First-principles data

Crystal & Space group & System & Theory & Remark & Result \\
\hline
Ca$_2$NiCu$_3$Ga$_4$ & #115 & - & MACE-MPA-0 (machine-learned potential) & - & lowest optical phonon at the zone centre (negative if imaginary) 41.55 cm⁻¹ \\
Ni$_2$Pt$_7$ & #69 & - & DFT (r2SCAN) & doubtful: the result may have an error that comes from the set-up or the analysis & lowest optical phonon at the zone centre (negative if imaginary) -246.5 cm⁻¹ \\
TiMoCu4Ag2 & P-4m2 & - & SevenNet-0 (machine-learned potential) & - & lowest optical phonon at the zone centre (negative if imaginary) 74.75 cm⁻¹ \\
C$_6$H$_{14}$O$_5$ & #5 & - & PET-OMat-S+D3(BJ) (machine-learned potential) & - & lowest optical phonon at the zone centre (negative if imaginary) 100.8 cm⁻¹ \\
HfPt8 & I4/mmm & - & MACE-MPA-0 (machine-learned potential) & - & lowest optical phonon at the zone centre (negative if imaginary) 74.14 cm⁻¹ \\
Co4Pt3Ni & Immm & - & SevenNet-l3i5 (machine-learned potential) & - & lowest optical phonon at the zone centre (negative if imaginary) 74.17 cm⁻¹ \\
W$_3$Ta$_7$ & #12 & - & PET-MAD-S 1.6 (machine-learned potential) & - & lowest optical phonon at the zone centre (negative if imaginary) 88.00 cm⁻¹ \\
InAlO3 & R3c & -1.5% biaxial strain in the (0001) plane & DFT (r2SCAN) & - & lowest optical phonon at the zone centre (negative if imaginary) 155.6 cm⁻¹; mean electronic relative permittivity 3.793; long-wavelength refractive index (mean over directions) 1.948; birefringence (extraordinary less ordinary index) -0.050 \\